Calculated properties

An inhibitor layer of butylsilane (bound by SiH3(nBu) → SiC4H11* + ½ H2) on clean copper (111) surface (A = 1.48 nm², θ = 0.7 molecules nm⁻²) was studied in r2SCAN+rVV10, where its mean d(Si-Cu) of the bonds to the surface equals 2.36 Å, its mean Bader (QTAIM) charge of a molecule's largest adsorbed fragment equals 0.03 e and its change in the cell's dipole moment from the uninhibited surface (positive if its positive end points outward) equals 0.46 e Å.